FH4Na5 (R-3m, rhombohedral), +0.5% biaxial strain in the (0001) plane; DFT (r2SCAN); CBM effective mass 0.51 m_0
PtS8Sn2Ti (P2/m, monoclinic); r²SCAN+D3(BJ) (remark: doubtful); CBM effective mass 0.97 m_0
FeNb2O6 (ferrous niobate) (P42/mnm, tetragonal); DFT (r2SCAN) (remark: doubtful: the gap is so narrow that the bands may be inverted); CBM effective mass 1.36 m_0
Hg2MgS2Se (C2, monoclinic); rev-vdW-DF2 (remark: doubtful); CBM effective mass 0.36 m_0
CO2 (P42/mnm), at 4 GPa; LAK; CBM effective mass 0.71 m_0
Tl2Al2SeS3 (C2/m); DFT (PBEsol); CBM effective mass 0.79 m_0
Cd2LuO2P2Y (P2/m, monoclinic); DFT (PBEsol); CBM effective mass 0.29 m_0
ZnSnO3 (zinc tin trioxide) (P4/mbm, tetragonal); r²SCAN+D3(BJ); CBM effective mass 0.19 m_0
LiLa2AuO2Se2 (P-4m2); TM; CBM effective mass 0.28 m_0
BeCd2Se2Te (P3m1, trigonal); DFT-LDA; CBM effective mass 0.09 m_0
2H-gallium monophosphide, +4.5% shear strain between [1-100] and [0001]; DFT (PBEsol) (remark: doubtful); CBM effective mass 0.29 m_0; vs lab value: GaP (F-43m): electron mass 0.25 m_e (n-type, cyclotron mass, B along [100], pulsed-field cyclotron resonance)
AsBrC (R3m, rhombohedral), -1.5% biaxial strain in the (0001) plane; DFT-LDA (remark: doubtful); CBM effective mass 0.75 m_0
C6H2Cl2O4 (P21/c), at 1.5 GPa; r²SCAN+D3(BJ); CBM effective mass 2.88 m_0
YLuSi2O7 (C2), on the lattice of YLuGe2O7; DFT (PBEsol); CBM effective mass 0.45 m_0
S3Se2Zn5 (R3m, rhombohedral), -1.5% uniaxial strain along [0001]; DFT (r2SCAN); CBM effective mass 0.17 m_0
Al3As6Ga4InSb2 (Cm, monoclinic), +1.2% uniaxial strain along [100]; DFT (PBEsol) (remark: doubtful: the gap is so narrow that the bands may be inverted); CBM effective mass 0.04 m_0